otherwise hydrogen-covered silicon (110) face, band of the antisymmetric stretch of H bonded to two Si (one mode per cell) at the reacting site after the step SiH2CH3* → SiH* + CH4(g) (at two bonded surface atoms (Si-SiH2CH3 and Si-H)), 1.3 nm² cell by r2SCAN+rVV10 (remark: not checked against measurements; this method's intensities are noisy on Si and Ge, and weak ones by twofold or more; the product may have lower forms) => IR intensity per cell from the dynamic dipole normal to the surface 57 km/mol
β-Si₃N₄(0001) with 6.0 NH₂/nm² and 6.0 NH/nm², band of the N-H stretch of hydrogen-bonded NH bonded to Hf and Si (one mode per cell) at the reacting site after the step N-H* + Hf(MeCp)2Me(OMe) → N-Hf(MeCp)2(OMe)* + CH4, 1.5 nm² cell by r2SCAN+rVV10 (remark: not checked against measurements; the product may have lower forms) => IR intensity per cell from the dynamic dipole normal to the surface 60 km/mol
amorphous SiO2 with 4.1 OH per nm², band of the N-C stretch of CH3 bonded to N (mixed with the C-C stretch of CH3 bonded to C; the 3rd highest in wavenumber of 3 such; 2 modes per cell) at the reacting site after the step O-H* + Hf(NEtMe)4 → O-Hf(NEtMe)3* + HNEtMe, 1.5 nm² cell by r2SCAN+rVV10 (remark: not checked against measurements; one small patch, and a learned potential made the glass; the product may have lower forms) => IR intensity per cell from the dynamic dipole normal to the surface 82 km/mol
surface-hydroxylated α-Al₂O₃(0001) with bridge-bonded OH at an areal density of 15.3 nm⁻², band of the O-H stretch of OH bonded to two Al (the higher in wavenumber of 2 such; 3 modes per cell) at the reacting site before the step O-H* + MoF6 → O-MoF5* + HF, 1.4 nm² cell by r2SCAN+rVV10 (remark: not checked against measurements) => IR intensity per cell from the dynamic dipole normal to the surface 38 km/mol
fluorinated monoclinic HfO2(-111), with 18.3 F per nm², band of the antisymmetric Hf-F stretch of F bonded to three Hf (mixed with the Hf-F stretch of F bonded to two Hf; 3 modes per cell), 1.3 nm² cell by r2SCAN+rVV10 (remark: not checked against measurements) => IR intensity per cell from the dynamic dipole normal to the surface 4.6 km/mol
AlN(101̄0) with NH₂ and H coadsorbed one per site on all first-layer Al and N atoms respectively, band of the bend of NH bonded to three Al (the 3rd highest in wavenumber of 3 such; 2 modes per cell) at the reacting site after the step N-H* + HfCl4 → N-HfCl3* + HCl, 0.9 nm² cell by r2SCAN+rVV10 (remark: not checked against measurements; noisy force constants; the product may have lower forms) => IR intensity per cell from the dynamic dipole normal to the surface 6.6 km/mol